{"compound": "Bi2Cl6Cs3F3", "space_group": "P-3m1", "method": "HSE06", "atomic volume [Å^3/atom]": 30.7}
{"compound": "calcium gallium oxide Ca3GaO", "space_group": "Pm-3m", "system": "(100)-oriented surface", "method": "r²SCAN", "remark": "on the Ca2O side of (100), with the saddle 0.01 eV below the gas", "r2SCAN E_act for surface dissociation of NH3 (gas-phase initial state) [eV]": 0.00}
{"compound": "AlIr2O6", "space_group": "P42/mnm", "method": "r²SCAN", "ΔE_f [eV atom⁻¹]": -1.58}
{"compound": "SrAgO2", "space_group": "C2/m", "system": "(201) surface", "method": "r²SCAN", "workfunction [eV]": 3.86}
{"compound": "MgNbFe4", "space_group": "F-43m", "method": "PBEsol", "D_calc [g/cm3]": 7.48, "E_hull (compound itself excluded from the hull) [meV/atom]": 4, "N(E_F) [per eV per atom]": 0.66}
{"compound": "BO3Rh", "space_group": "R-3c", "method": "HSE06", "ΔE_f [eV atom⁻¹]": -1.74}
{"compound": "Ni-Nb-In compound Ni2NbIn", "space_group": "Fm-3m", "system": "(221)-oriented surface, spin-unpolarized", "method": "r²SCAN", "workfunction [eV]": 4.42}
{"compound": "La4CoIn", "space_group": "F-43m", "method": "LDA", "D_calc [g/cm3]": 7.59, "E_hull (compound itself excluded from the hull) [meV/atom]": 27, "N(E_F) [per eV per atom]": 1.24}
{"compound": "gallium telluride Ga2Te3", "space_group": "Cc", "method": "HSE06", "net magnetic moment μ [μB per atom]": 0.00}
{"compound": "copper silicide Cu8Si", "space_group": "I4/mmm", "system": "point defect H_i", "method": "r²SCAN", "interstitial hydrogen binding energy [eV]": -0.51, "effective volume of one added hydrogen atom [Å3]": 2.8, "change in total magnetic moment of the cell on adding one H atom [Bohr magnetons]": 0.00}
{"compound": "strontium bismuth vanadium oxide Sr2BiVO6", "space_group": "Cmc21", "method": "HSE06 (on a learned potential's structures, which DFT didn't relax again where its forces were small, with any size correction from that potential's own relaxations, and in HSE06's lattice)", "HSE06-calculated migration energy E_m of Cu_i along the easiest route [eV]": 0.216}
{"compound": "Na2CN2", "space_group": "C2/m", "system": "(20-1) surface", "method": "r²SCAN", "surface formation energy [J m⁻²]": 0.37}
{"compound": "LiSrSb", "space_group": "Pnma", "system": "start: r²SCAN", "method": "GW (G₀W₀@r2SCAN)", "theoretical energy gap [eV]": 1.66}
{"compound": "Cu-Al-Sn compound Cu48AlSn15", "space_group": "Fmm2", "method": "r²SCAN", "bulk modulus B_0 [GPa]": 125}
{"compound": "manganese iron silicide MnFe4Si3", "space_group": "Amm2", "system": "(001)-oriented surface", "method": "r²SCAN", "surface formation energy [J m⁻²]": 2.03}
{"compound": "Pd-Pt-Ga compound Pd6Pt3Ga", "space_group": "P21/m", "system": "(31-1)-oriented surface", "method": "r²SCAN", "surface formation energy [J m⁻²]": 1.52}